Computed values

Task: estimate the r2SCAN result for InAl$_{2}$Co$_{3}$Ir$_{3}$Hf$_{3}$ [Imm2, orthorhombic].
Answer: N(E) within ~0.4 eV of E$_{F}$ 0.269 states/eV per atom, spin polarisation of the electronic states near the Fermi level 83.62 %, polycrystalline shear modulus in the Voigt-Reuss-Hill approximation 87.45 GPa, VRH-averaged elastic modulus E 227.6 GPa, maximum spin magnetic moment on a single atom 1.319 μB and E$_{mix}$ (ref. HfIrCoAl and HfIrCoIn, both F$\bar{4}$3m) 3.309 meV per atom

Task: estimate the HSE06 result for Sb substituting for S (site 5 of 5) in Sr2B2S5 [P1] (1 in 20).
Answer: calculated widest band gap in the vicinity of the Fermi level 1.611 eV, calculated HOMO-LUMO energy gap ΔE$_{HL}$ 1.611 eV, total spin magnetic moment of the cell 1 μB and maximum spin magnetic moment on a single atom 0.195 μB

Task: estimate the r²SCAN+D4 result for BiSbSe$_{2}$Te [R3m, rhombohedral].
Answer: harmonic average of the effective mass of holes over crystal directions 0.306 mₑ

Q: What does r2SCAN give for the (110) surface of Ru$_{3}$Ta$_{2}$La [P4/mmm, tetragonal] (film 4.4 angstroms in thickness)?
A: The γ$_{surf}$ is 1.9 J m-2.

Q: What does r2SCAN give for AgAu$_{5}$ [P$\bar{6}$m2, hexagonal]?
A: The length of lattice vector a is 2.888 Å and the cell parameter along the c axis is 14.52 Å.

Task: estimate the r2SCAN result for the Ru$_\text{Al}$ defect in AlCo$_{2}$Si$_{2}$ [P$\bar{3}$m1, trigonal] (1 in every 6 substituted).
Answer: length of lattice vector a 3.911 Å, cell parameter along the c axis 4.593 Å, mean dopant-site bond length (CN = 6) 2.405 Å and ΔV$_{atom}$/V$_{atom}$ 1.129 %

Q: What does HISS give for the (11$\bar{2}$0) surface of CdBeSSe [P3m1, trigonal] (film 13.3 angstroms in thickness)?
A: The ionization potential is 6.0 eV.

Task: estimate the r2SCAN result for a neutral V vacancy in Mg2V2O7 [C2/c] (44-atom cell).
Answer: average outward movement of the atoms coordinating the defect site -0.491 Å and maximum host-atom displacement Δr$_{max}$ 1.846 Å